Simulation summary

## Ti2ZnAl (P4/mmm), neutral Ti-on-Al antisite, 32-atom cell
r²SCAN results
average outward displacement of the defect's nearest neighbors: -0.004 angstrom
maximum host-atom displacement: 0.034 angstrom

## SnAl₂O₄ (Ama2, #40), neutral Sn antisite on the Al site (SnAl), 42-atom simulation cell
HSE06 results
average outward displacement of the defect's nearest neighbors: 0.196 angstrom
maximum host-atom displacement: 0.589 angstrom

## Ta₃Ni₂ (I4/mmm, #139), neutral Ta vacancy defect (VTa) (14-fold site), 25-atom simulation cell
r²SCAN results
average outward displacement of the defect's nearest neighbors: -0.029 angstrom
maximum host-atom displacement: 0.107 angstrom

## Ga₅AlN₃P₃ (Cm, #8), neutral Ga vacancy defect (VGa) (next to 4 P), 36-atom simulation cell
r²SCAN results
average outward displacement of the defect's nearest neighbors: -0.383 angstrom
maximum host-atom displacement: 0.816 angstrom

## GaAl4P4Sb (Cm), neutral P vacancy (site 1 of 4), 30-atom cell
r²SCAN results
average outward displacement of the defect's nearest neighbors: -0.256 angstrom
maximum host-atom displacement: 0.585 angstrom

## Ta3W3Mo (R3m), neutral Mo vacancy, 28-atom cell
r²SCAN results
average outward displacement of the defect's nearest neighbors: -0.050 angstrom
maximum host-atom displacement: 0.111 angstrom

## Li2TaNbO6 (Pmm2), neutral O vacancy (next to 2 Li and 2 Nb), 40-atom cell
r²SCAN results
average outward displacement of the defect's nearest neighbors: 0.672 angstrom
maximum host-atom displacement: 1.413 angstrom

## Ti₂ZrMoC₄ (R3m, #160), neutral C vacancy defect (VC) (next to 3 Mo and 3 Zr), 32-atom simulation cell
r²SCAN results
average outward displacement of the defect's nearest neighbors: 0.077 angstrom
maximum host-atom displacement: 0.123 angstrom

## BaMg₂AgGa (I4mm, #107), neutral Ag antisite on the Ga site (AgGa), 25-atom simulation cell
r²SCAN results
average outward displacement of the defect's nearest neighbors: 0.083 angstrom
maximum host-atom displacement: 0.097 angstrom

## Ta3Nb2TiC6 (P1), neutral Ta vacancy (site 2 of 3), 24-atom cell
r²SCAN results
average outward displacement of the defect's nearest neighbors: 0.058 angstrom
maximum host-atom displacement: 0.099 angstrom

## In4BSb5 (Cm), neutral Sb vacancy (next to 1 B), 30-atom cell
r²SCAN results
remark: doubtful: the result may have an error that comes from the set-up or the analysis
average outward displacement of the defect's nearest neighbors: 0.577 angstrom

## ordered Mg₀.₁₂₅Zn₀.₈₇₅O (C2, #5), neutral O vacancy defect (VO) (site 1 of 4), 32-atom simulation cell
r²SCAN results
average outward displacement of the defect's nearest neighbors: -0.213 angstrom
maximum host-atom displacement: 0.220 angstrom

## MgAu6Zn5 (C2/m), neutral Zn vacancy (site 3 of 3), 24-atom cell
r²SCAN results
average outward displacement of the defect's nearest neighbors: -0.040 angstrom
maximum host-atom displacement: 0.144 angstrom

## HfGe₃Si₂N₈ (C2/m, #12), neutral Hf antisite on the Ge site (HfGe) (6-fold site), 28-atom simulation cell
r²SCAN results
average outward displacement of the defect's nearest neighbors: 0.103 angstrom
maximum host-atom displacement: 0.120 angstrom

## TiNiZnIn (F4̄3m, #216), neutral Zn vacancy defect (VZn), 32-atom simulation cell
r²SCAN results
average outward displacement of the defect's nearest neighbors: -0.109 angstrom
maximum host-atom displacement: 0.127 angstrom

## In₃N₂P (R3, #146), neutral N antisite on the P site (NP) (site 2 of 2), 24-atom simulation cell
r²SCAN results
average outward displacement of the defect's nearest neighbors: -0.261 angstrom
maximum host-atom displacement: 0.357 angstrom

## Mg₂Si (P6̄2m, #189), neutral Mg antisite on the Si site (MgSi) (site 1 of 2), 54-atom simulation cell
r²SCAN results
average outward displacement of the defect's nearest neighbors: 0.099 angstrom
maximum host-atom displacement: 0.109 angstrom

## SrCu₂Al₃ (Cmcm, #63), neutral Sr vacancy defect (VSr), 24-atom simulation cell
r²SCAN results
average outward displacement of the defect's nearest neighbors: -0.033 angstrom
maximum host-atom displacement: 0.184 angstrom

## Cd₃Zn₃S₄Se₂ (P4̄m2, #115), neutral Se vacancy defect (VSe), 24-atom simulation cell
r²SCAN results
average outward displacement of the defect's nearest neighbors: -0.299 angstrom
maximum host-atom displacement: 0.749 angstrom

## Cs5CuBi2 (R-3m), neutral Bi-on-Cu antisite, 32-atom cell
r²SCAN results
average outward displacement of the defect's nearest neighbors: 0.562 angstrom
maximum host-atom displacement: 0.562 angstrom

## Mn₃WO₆ (R3, #146), neutral Mn vacancy defect (VMn) (site 2 of 3), 40-atom simulation cell
HSE06 results
average outward displacement of the defect's nearest neighbors: 0.158 angstrom
maximum host-atom displacement: 0.449 angstrom

## Mg₃Y₂Si₃N₈ (Pm, #6), neutral Si vacancy defect (VSi) (site 2 of 2), 32-atom simulation cell
r²SCAN results
average outward displacement of the defect's nearest neighbors: 0.273 angstrom
maximum host-atom displacement: 0.476 angstrom

## In5AlAs2Sb4 (Pm), neutral In-on-Sb antisite (site 1 of 4), 24-atom cell
r²SCAN results
average outward displacement of the defect's nearest neighbors: 0.004 angstrom
maximum host-atom displacement: 0.105 angstrom

## La₄InCl₅ (C2/m, #12), neutral Cl vacancy defect (VCl) (site 2 of 3), 30-atom simulation cell
r²SCAN results
average outward displacement of the defect's nearest neighbors: 0.159 angstrom
maximum host-atom displacement: 0.272 angstrom